{"compound": "ordered Cd0.25Zn0.75Se", "space_group": "R3m", "system": "under biaxial strain of +1.2% in the (11-20) plane", "method": "HSE06", "strain normal to the (11-20) plane [%]": -0.915}
{"compound": "ordered Cd0.2Zn0.8Se0.8Te0.2", "space_group": "R3m", "system": "under biaxial strain of -1.6% in the (11-20) plane", "method": "r²SCAN", "strain normal to the (11-20) plane [%]": 1.333}
{"compound": "delta-WC", "system": "under biaxial strain of -1.5% in the (11-20) plane", "method": "r²SCAN", "strain normal to the (11-20) plane [%]": 0.922}
{"compound": "ordered Mg0.25Zn0.75Se0.75Te0.25", "space_group": "P3m1", "system": "under biaxial strain of -1% in the (11-20) plane", "method": "HSE06", "strain normal to the (11-20) plane [%]": 0.875}
{"compound": "15R-SiC", "system": "under biaxial strain of +1.6% in the (11-20) plane", "method": "HSE06", "strain normal to the (11-20) plane [%]": -0.468}
{"compound": "InAlN2", "space_group": "P3m1", "system": "+0.5% biaxial strain in the (11-20) plane", "method": "r²SCAN", "strain normal to the (11-20) plane [%]": -0.377}
{"compound": "ScSbNi2O6", "space_group": "R3", "system": "under biaxial strain of -1% in the (11-20) plane", "method": "HSE06", "remark": "not the ground state", "strain normal to the (11-20) plane [%]": 0.844}
{"compound": "Ga2Al2AsSb3", "space_group": "P3m1", "system": "+2% biaxial strain in the (11-20) plane", "method": "r²SCAN", "strain normal to the (11-20) plane [%]": -1.053}
{"compound": "SrAlInSnO6", "space_group": "R3", "system": "-1% biaxial strain in the (11-20) plane", "method": "r²SCAN", "strain normal to the (11-20) plane [%]": 0.514}
{"compound": "NbTaHfC3", "space_group": "P3m1", "system": "under biaxial strain of +1.2% in the (11-20) plane", "method": "r²SCAN", "strain normal to the (11-20) plane [%]": -0.679}
{"compound": "karelianite (V2O3)", "system": "under biaxial strain of +2% in the (11-20) plane", "method": "PBEsol", "strain normal to the (11-20) plane [%]": -1.911}
{"compound": "CuPdSr2", "space_group": "R3m", "system": "under biaxial strain of -3% in the (11-20) plane", "method": "r²SCAN", "strain normal to the (11-20) plane [%]": 1.961}
{"compound": "ordered Ba0.5Ca0.5AgAs", "space_group": "P-3m1", "system": "under biaxial strain of +1% in the (11-20) plane", "method": "r²SCAN", "strain normal to the (11-20) plane [%]": -0.575}
{"compound": "InNi3", "space_group": "P63/mmc", "system": "under biaxial strain of +1.5% in the (11-20) plane", "method": "r²SCAN", "strain normal to the (11-20) plane [%]": -1.344}
{"compound": "CuLaMgP2", "space_group": "P3m1", "system": "under biaxial strain of -1.6% in the (11-20) plane", "method": "r²SCAN", "strain normal to the (11-20) plane [%]": 1.072}
{"compound": "ZnTe", "space_group": "P6422", "system": "-1.2% biaxial strain in the (11-20) plane", "method": "HSE06", "strain normal to the (11-20) plane [%]": 0.953}